Crystal & Symmetry & Theory & Electronic density of states near the Fermi level (within about 0.2 eV) [states/eV per atom] \\
\hline
Hf6Al2N & Fm-3m & DFT (r2SCAN) & 0.857 \\